Formula; Space group; Case; Theory; Remark; Result
intermetallic Mg2HfZr3In6; I4mm; 3 GPa; DFT-r2SCAN; -; softest optical mode frequency at q = 0 (negative if unstable) 53.32 cm^-1
ordered Ta2.5Nb0.5C2; P4/m; -; DFT-PBEsol; -; V/N 11.8 Å3/atom
Ba3Ca3Sr2Ta4O18; P-6; -; DFT-r2SCAN; doubtful; direction-averaged hole mass mh (harmonic mean) 4.472 m_0
CdSc2S4; P-42m; -; PET-OMat-S (machine-learned potential); -; V/N 27.2 Å3/atom
CaAg2SiSe4; I-42m; -; DFT-HSE06; -; V/N 24.5 Å3/atom
HgAl2SeTe3; P1; -; DFT-PBEsol; -; formation enthalpy -0.42 eV/atom
intermetallic LiLuNiSn; F-43m; -; DFT-PBEsol; -; "direction-averaged hole mass mh (harmonic mean) 0.280 m_0; arithmetic mean of the Voigt and Reuss shear moduli 66.78 GPa; E_Hill 162.3 GPa; second-order elastic constant C11 166.1 GPa; second-order elastic constant C12 59.31 GPa"
Rb4Li4TeSe3; I4mm; -; WC; doubtful: it includes the strain energy of another functional's geometry; formation enthalpy -1.16 eV/atom
Tl2Pb2S3 (thallium lead sulfide); C2/m; -; r2SCAN+rVV10; -; direction-averaged hole mass mh (harmonic mean) 0.215 m_0
CsMg4PAs2; P4/mmm; 1.5 GPa; HISS; without LO-TO splitting; ω_max(Γ) 339 cm^-1
Ta3NbAs4; C2; -; DFT-r2SCAN; -; formation enthalpy -0.68 eV/atom
intermetallic Ca2PdSn3; Cm; -; WC; -; electronic DOS in a window of about ±0.2 eV centered on the Fermi energy 0.443 states/eV per atom